DFT results

decomposition of surface-bound MoHF4 to surface-bound MoF4 and hydrogen adatom on Mo(110) / optB88-vdW//rev-vdW-DF2 (remark: the same calculation in rev-vdW-DF2 missed its lab check) / transition-state energy relative to the adsorbed reactant 0.03 eV
amorphous InGaZnO4 (cooled at 3 K/ps), Ga atom (bonded to 4 O; 3.74 Å from the defect) at an O vacancy holding two H (charge 0; as two H on metals; the missing O was bonded to 3 In and 1 Zn; nearest metals Zn at 1.9 Å, In at 2.2 Å, In at 2.2 Å, In at 2.3 Å and Ga at 3.1 Å) / HSE06 on r2SCAN geometries (remark: such values missed their lab check; a learned potential made the glass) / NQCC C_Q for Ga-71 15.1 MHz
bare (111) surface of cubic bixbyite In2O3, S atom (in C2H5S; bonded to C, and to 2 In of the surface) of reacted EtSH (split into C2H5S (on In) and H (on O)), at a coverage of 0.56/nm² / r2SCAN+rVV10 (remark: other products may be lower) / sulfur–carbon bond length 1.84 Å / minimum adsorbate–substrate bond length d(S–In) 2.65 Å / length of the longest bond from sulfur to surface indium 2.69 Å / height h above the top non-H atom of the adsorbate-free slab 0.9 Å
hydroxylated (-111) surface of monoclinic HfO2, bearing 2.3 terminal and 2.3 bridging OH groups per square nanometre, reaction O-Hf(OMe)3* + H2O → O-Hf(OH)(OMe)2* + MeOH (co-reactant's ligand exchange; following O-H* + Hf(OMe)4 → O-Hf(OMe)3* + MeOH; the grafted Hf is bonded to two O of the surface), in-plane supercell area 1.31 nm² / r2SCAN+rVV10 / q_Bader of the reacting Hf atom at the TS 2.68 e / q_Bader of the reacting H atom at the TS 0.64 e
dissociation of adsorbed cyclo[C(C)CHCHCHCH] into cyclo[C(C)CCHCHCH]* and H* on Ir(111) / rev-vdW-DF2 (remark: not checked against measurements) / ΔEr (each adsorbed species calculated separately) 0.34 eV
one In atom on a perfect, vacancy-free 1T-PtSe2 ML sheet (freestanding), at the saddle point for penetration through the sheet / r2SCAN+rVV10 / perpendicular distance from the mid-plane of the sheet 0.49 Å / Bader charge of In 1.15 e / Hirshfeld moment on In 0.00 μ_B / total magnetization 1 μ_B / shortest In–Pt interatomic distance 2.53 Å / shortest In–Se interatomic distance 2.54 Å
amorphous SiO2 with 4.1 OH per nm², reaction O-H* + Ru(EtCp)2 → O-Ru(EtCp)* + EtCpH (Ru(EtCp)2 = bis(ethylcyclopentadienyl)ruthenium) at a full inhibitor layer of 1,2,4-triazole (bound by triazole + OH* → C2H2N3* + H2O; 3.4 per nm²), less one molecule per cell,, 1.45 nm² cell / r2SCAN+rVV10 (remark: one patch of a glass that a learned potential made; the slab has a lower form) / Bader partial charge on the reacting O atom in the transition-state structure -1.46 e / Bader partial charge on the reacting H atom in the transition-state structure 0.45 e / Bader partial charge on the reacting Ru atom in the transition-state structure 0.77 e / Bader partial charge on the reacting C atom in the transition-state structure -0.19 e
LaRe2Si2 (Imma), r2SCAN-optimized geometry with lattice parameters a < b < c / HSE06 hybrid DFT / average Fermi velocity 5.06 ×10⁵ m/s